First-principles data

## amorphous InGaZnO4 (cooled at 270 K/ps), O atom (bonded to 2 In and 1 Zn; 3.29 Å from the defect) at an O vacancy holding one H (charge +1; as H on metal; the missing O was bonded to 1 In, 1 Ga and 1 Zn; nearest metals Ga at 1.8 Å, Zn at 1.9 Å, In at 2.2 Å, Zn at 3.2 Å and Ga at 3.2 Å)
r2SCAN results
remark: such values missed their lab check; a learned potential made the glass
quadrupole coupling C_Q of ¹⁷O: 3.19 MHz
field-gradient asymmetry η: 0.45